Q: What does transition-state theory on r2SCAN on r2SCAN+rVV10 geometries give for one H2O molecule in a-SiO2 (remark: the same calculation in r2SCAN+rVV10 missed its lab check on average over such films; a learned potential made the glass; may hold only below about 10^5 Pa; uncertain by an order of magnitude or more; a real film may be far more permeable; in some cells what the saddle joins is unconfirmed, or the barrier is only a lower bound for its path, or the gas only turns or shifts at the saddle, or one of the path's saddles is unconfirmed, so the barrier may be too low, or the top is approximate, as no saddle converged, or a lower path may be missing)?
A: The base-10 logarithm of the dilute-gas permeability P in mol/(m s Pa) at 25 °C, median across 5 cells is -22.2.